When monoclinic Au8Ag3 (space group C2/m) (+3% biaxial strain in the (001) plane) is calculated with hybrid DFT (HSE06), the theoretical E_g is 0.0 eV. When K2PdH3Cl (space group Amm2) is calculated with DD-r²SCANH, the theoretical E_g is 5.1 eV. We ran vdW-DF-C09 on trigonal Sn2Zn2SeTe3 (space group P3m1) and found that its theoretical E_g is 0.5 eV. When triclinic C6H11NSe5 (space group P1) is calculated with PBE0, the theoretical E_g is 3.1 eV. We ran DFT (r2SCAN) on orthorhombic Ti8SiGeC4S2 (space group Imm2) (at 16 GPa) and found that its theoretical E_g is 0.0 eV. When MnFeCo3PtNi2 (space group P2/m) is calculated with rVV10, the theoretical E_g is 0.0 eV. When thortveitite-type scandium pyrogermanate (space group C2/m) is calculated with hybrid DFT (HSE06), the theoretical E_g is 6.3 eV. When Cs2MgSi (space group Cmcm) is calculated with hybrid DFT (HSE06), the theoretical E_g is 0.7 eV.